First-principles data

r2SCAN on r2SCAN+rVV10 geometries predicts that a slab model of the orthorhombic Pca21 HfO2 (001) surface (free-standing, 6 cation layers) (polar c axis, -3% in-plane biaxial strain, unpassivated, face labels refer to the polarization before relaxation) (remark: not checked against measurements; the film left that phase as it relaxed, and what it became depends on the search) has a surface excess energy per unit area, averaged over both sides and referenced to the equally strained crystal of 1.557 J m⁻², a total energy minus that of the strain-free bulk P21/c structure of 576.2 meV per cation and a vacuum level difference between the polar faces (positive minus negative) of -0.01 eV. HSE06 on r2SCAN+rVV10 geometries predicts that a slab model of the orthorhombic Pca21 ZrO2 (101) surface (free-standing, 8 cation layers) (bulk P along [001], NH-substituted surfaces (1 O replaced per 37 Å² on each)) (remark: not checked against measurements; includes the effect of the field from its faces' net charge; it may have no barrier to the lower form; only metastable) has a slab excess energy over the bulk crystal and isolated NH3 and H2O at 0 K, divided by the combined area of both faces of 2.193 J m⁻², a relative energy ΔE with the bulk m-phase (P21/c) and isolated NH3 and H2O at 0 K as reference states of 697.1 meV per cation and a formation energy per NH replacing one O of the pristine slab, using NH3 and producing H2O (negative if favorable) of 0.961 eV. one-shot HSE06 on r2SCAN+rVV10 orbitals and geometries predicts that a slab model of the orthorhombic Pca21 Hf0.5Zr0.5O2 (100) surface (free-standing, 6 cation layers) (bare slab with optimized in-plane lattice, c as the polar axis, Hf planes alternating with Zr planes, areas and positive/negative faces defined as cut) (remark: not checked against measurements; the film left that phase as it relaxed, and what it became depends on the search) has a surface excess energy per unit area relative to the parent crystal, averaged over both sides of 1.030 J m⁻² and an excess energy over the monoclinic bulk crystal (space group P21/c) of 339.3 meV per cation. r2SCAN on r2SCAN+rVV10 geometries predicts that a free-standing (10-11) film of 3 cation layers cut from hexagonal (P-3m1) La2O3 (Miller indices referred to a 3.9 × 3.9 × 6.1 Å cell, clean surface) (remark: not checked against measurements; the film left that phase as it relaxed, and what it became depends on the search) has a surface excess energy per unit area relative to the parent crystal, averaged over both sides of 1.174 J m⁻², an energy relative to the bulk hexagonal (P-3m1) phase of 668.1 meV per cation and an absolute difference in E_vac between the top and bottom surfaces of 0.79 eV. r2SCAN+rVV10 gives an unsupported (0001) nanosheet of 2 cation layers taken from the wurtzite polymorph of AlN (P6_3mc) (2×2 cell, with 1 × (N³⁻ added on the positive face and N³⁻ taken off on the negative face) per 33 Å² cell, faces named by its polarization as cut) (remark: not checked against measurements; unsure, as the film's gap is nearly or fully closed in r2SCAN+rVV10; the film left that phase as it relaxed, and what it became depends on the search; the phase may yet survive in DFT) a surface excess energy per unit area relative to the parent crystal, averaged over both sides of 3.431 J m⁻², an energy above the bulk wurtzite phase (P63mc) of 1784.4 meV per cation and a vacuum level difference between the polar faces (positive minus negative) of 0.50 eV.